DFT results

Ru (0001), bare, reaction HfCp(NMe2)3 → C11H22HfN3* + H* (by C-H scission; HfCp(NMe2)3 = (cyclopentadienyl)tris(dimethylamido)hafnium) at a full inhibitor layer of octylphosphonic acid (bound by OctPO3H2 → PC8H18O3* + ½ H2; 5.7 per nm²), 10 Pa gas pressure, 1.57 nm² cell by transition-state theory on optB88-vdW//r²SCAN+rVV10 (remark: not checked against measurements; a structure isn't fully relaxed; a surface atom is drawn up, over an unknown barrier; from a constrained structure, not a true saddle; the final products' energy is unknown; with estimated vibrations) → log10 of the net rate per site in s⁻¹ at 150 °C, ignoring competing reactions -101.5, log10 of the net rate per site in s⁻¹ at 250 °C, ignoring competing reactions -83.4, log10 of the net rate per site in s⁻¹ at 350 °C, ignoring competing reactions -71.1
amorphous HfO2 with 6.7 OH per nm², Si2H6 adsorbed, 1.19 nm² cell by transition-state theory on ωB97M-V//r²SCAN+rVV10 (remark: not checked against measurements; one patch of a glass that a learned potential made) → activation energy for molecular desorption from the Arrhenius equation at 250 °C 0.56 eV, log10 k_des (k_des in s⁻¹) for desorption of the intact molecule at 150 °C 8.5, log10 k_des (k_des in s⁻¹) for desorption of the intact molecule at 250 °C 9.8, log10 k_des (k_des in s⁻¹) for desorption of the intact molecule at 350 °C 10.6, log10 k_des (k_des in s⁻¹) for desorption of the intact molecule at 450 °C 11.2
H/O/TiN(111) with a full O layer on the next-layer N sites and an H:O ratio of 1:3, H sitting on O, reaction O-H* + Mo(NtBu)2(NMe2)2 → O-Mo(NtBu)2(NMe2)* + HNMe2 (with further changes of bonds; Mo(NtBu)2(NMe2)2 = bis(tert-butylimido)bis(dimethylamido)molybdenum), 10 Pa gas pressure, 1.62 nm² cell by transition-state theory on r²SCAN+rVV10 (remark: this method missed its lab check on sticking probabilities; an upper limit; no saddle was found) → decadic logarithm of the reaction probability per incident molecule at 250 °C 0.0
Cu (111), bare, reaction CoCp(CO)2 → Co(CO)2* + C5H5* (CoCp(CO)2 = dicarbonyl(cyclopentadienyl)cobalt), supercell area of 0.88 nm² by optB88-vdW//r²SCAN+rVV10 (remark: r2SCAN+rVV10 missed its lab check on barriers; a lower path may exist; a structure isn't fully relaxed; its electronic state is in doubt; the path was followed in a higher electronic state; the saddle may be that of another motion) → reaction barrier from the adsorbed state 0.56 eV, TS energy relative to separated reactants -0.39 eV
amorphous SiO2 surface bearing 4.1 OH groups per nm², reaction O-[C3H9Si]* + Ru(EtCp)(NC4H4) → O-Ru(NC4H4)* + [C3H9Si]EtCp (Ru(EtCp)(NC4H4) = (ethylcyclopentadienyl)(pyrrolyl)ruthenium) at a full inhibitor layer of (dimethylamino)trimethylsilane (bound by SiMe3(NMe2) + H* → SiC3H9* + C2H7N; 2.8 per nm²), less one molecule per cell,, supercell area of 1.45 nm² by r²SCAN+rVV10 (remark: not checked against measurements; one patch of a glass that a learned potential made; the slab has a lower form) → ΔE_rxn (separated reactants → adsorbed products) 2.60 eV, ΔE_rxn (separated reactants → separated products) 3.63 eV
W (110), bare, reaction [C2H3O2]* + MoO2(acac)2 → acac* + [C2H3O2]MoO2(acac)* (MoO2(acac)2 = bis(acetylacetonato)dioxomolybdenum) at a full inhibitor layer of acetic acid (bound by AcOH → C2H3O2* + ½ H2; 7.4 per nm²), less one molecule per cell,, 10 Pa gas pressure, 1.48 nm² cell by transition-state theory on r²SCAN+rVV10 (remark: not checked against measurements; from a constrained structure, not a true saddle; its electronic state is in doubt; with estimated vibrations) → log10 of the forward prefactor in s⁻¹ at 250 °C, with the adsorbed state as the initial state 8.8, log10 of the rate constant from the adsorbed state in s⁻¹ at 250 °C -53.2